Simulation summary

formula	space group	method	density [g/cm³]	energy above competing phases [meV/atom]	cohesive energy [eV/atom]	states at Fermi level [per eV per atom]
CrSnSe$_{2}$	I4/mmm	r²SCAN	5.22	211	3.37	0.40